Calculated properties

* disodium hexachloropalladate (Na₂PdCl₆) (R3̄, #148), isolated sheet, 4-layer-thick film: PBEsol E_vac − E_VBM 7.70 eV
* AgCu₄Sn (F4̄3m, #216): r2SCAN electronic density of states near the Fermi level (within about 0.4 eV) 0.358 states/eV per atom
* SrMg₅In₂ (Immm, #71), substitutional germanium impurity at the indium site, 1 out of 6: HISS electronic density of states near the Fermi level (within about 0.4 eV) 0.302 states/eV per atom
* ScVB4 (P6/mmm), (11-20) surface, 9.1 Å film: HSE12 (remark: doubtful: it includes the strain energy of another functional's geometry) surface energy 3.44 J/m²
* grossite monocalcium dialuminate, substitutional carbon impurity at the oxygen site (site 1 of 4), 1 out of 28: r2SCAN+D3(BJ) substitution energy 8.96 eV
* CoFCl (P2₁/m, #11): PBEsol+DMFT maximum dynamically screened moment of a d shell in the paramagnetic state 2.908 Bohr magnetons, maximum instantaneous local moment of a d shell 2.924 Bohr magnetons
* Sr₄BiTe₂Br(100) (I4/mmm, #139), 13.2 Å thick film: HISS+SOC E_vac − E_VBM 3.71 eV
* HfZr₄TiN₆ (P3m1, #156), substitutional oxygen impurity at the nitrogen site (site 1 of 6), 1 out of 18: BEEF-vdW (remark: doubtful: it includes the strain energy of another functional's geometry) substitution energy -1.77 eV
* Ni₃Ge₂(0001) (R3̄m, #166), 18.3 Å thick film: r2SCAN+rVV10 surface energy 1.71 J/m²
* La2RhSn4 (Amm2): optB88-vdW electronic density of states near the Fermi level (within about 0.2 eV) 0.527 states/eV per atom
* ordered ZnS₀.₁₂₅Se₀.₈₇₅ (P1, #1), neutral selenium vacancy (site 1 of 5), pure-element reservoirs, 32-atom supercell: HSE06 (remark: doubtful: it includes the strain energy of another functional's geometry) formation energy E_f 3.71 eV
* Nb₃WV₂C₆ (Pm, #6), substitutional zirconium impurity at the niobium site (site 3 of 3), 1 out of 6: r2SCAN substitution energy -0.74 eV
* CsRbHCl (R3m, #160): r2SCAN calculated electronic band gap 3.64 eV
* Heusler UNi₂In(110), 9.0 Å thick film: PBEsol WF 3.23 eV
* Al₇P₃As₄ (P1, #1), neutral aluminum vacancy (site 6 of 7), supercell of 28 atoms: AM05 (remark: doubtful: the moment doesn't fit the electron count, so bands are partly filled on this k-mesh) net spin magnetization integrated over the cell 1.332 Bohr magnetons, maximum local spin moment 0.218 Bohr magnetons
* hexagonal MnCoGe (P63/mmc), Ir substituting for Co, 1 in 12: HSE06 (remark: doubtful: it includes the strain energy of another functional's geometry) substitution energy -0.82 eV